formula; space group; functional; remark; result
Hf3Zr3FeSn2; P-62m; r2SCAN; -; "logarithmic derivative of the magnetic moment with respect to volume 3.49; bulk modulus 113 GPa"
BaNiZnGa2; P4/mmm; r2SCAN; -; "average Bader volume of Ba 26.4 Å³; average Bader volume of Ni 15.5 Å³; average Bader volume of Zn 19.5 Å³; average Bader volume of Ga 21.5 Å³"
ScAuGa₂; P4/mmm; r2SCAN; -; "4p orbital population per Ga atom (occupied states) 2.2; occupied Ga 4p band center relative to the Fermi level -3.51 eV"
Ba₂Ir₃; Cmce; r2SCAN; -; N(EF) including spin-orbit coupling 0.60 per eV per atom
PtRuO₄; I4₁md; r2SCAN; -; θCW -486 K
BaNi₈P₄; I4/m; r2SCAN; metallic, and in good metals electrons carry most of the heat; "Pugh's ratio B/G 2.27; longitudinal sound velocity vL 5.94 km s⁻¹; shear sound velocity 3.13 km s⁻¹; mean acoustic wave velocity 3.50 km s⁻¹; T_Debye 438 K; lower limit of lattice thermal conductivity 1.2 W m-1 K-1"
SrAu₄In₂Al; R3̄m; r2SCAN; -; formation energy per atom -0.46 eV/atom
L10-ordered FeAu; -; r2SCAN; -; "Fe-projected spin moment magnitude from a calculation with spin-orbit coupling 3.22 Bohr magnetons; net spin magnetic moment including spin–orbit interaction 3.13 μB per formula unit"
Sc₄Bi₂AsTe; P2/m; r2SCAN+rVV10; -; "3d orbital population per Sc atom (occupied states) 1.8; occupied Sc 3d band center relative to the Fermi level -2.67 eV; 6s orbital population per Bi atom (occupied states) 1.7; occupied Bi 6s band center relative to the Fermi level -11.29 eV; 6p orbital population per Bi atom (occupied states) 4.0; occupied Bi 6p band center relative to the Fermi level -2.75 eV"
NiPdSn; P2₁/m; r2SCAN; -; "imaginary dielectric function ε2 (interband only) at 0.5 eV 67; imaginary dielectric function ε2 (interband only) at 0.75 eV 48; imaginary dielectric function ε2 (interband only) at 1 eV 34; imaginary dielectric function ε2 (interband only) at 1.25 eV 32; imaginary dielectric function ε2 (interband only) at 1.5 eV 31; imaginary dielectric function ε2 (interband only) at 2 eV 18"
Ag2Zn; C2/c; r2SCAN; -; "Drude plasma frequency 8.07 eV; rms Fermi velocity ⟨v_F²⟩^(1/2) 12.8 ×10⁵ m/s; product of electrical resistivity ρ and carrier mean free path λ 10.2 ×10⁻¹⁶ Ω m²; lowest free-carrier plasma energy 7.67 eV; plasma frequency along the direction where it is highest 8.68 eV; ρλ product along the best axis 9.23 ×10⁻¹⁶ Ω m²"
CaVSeO₆; P3̄1c; r2SCAN shifted to the HSE06 gap; -; "refractive index perpendicular to the c axis at 589 nm 2.22; real part of the refractive index for E ∥ c at 589 nm 1.93"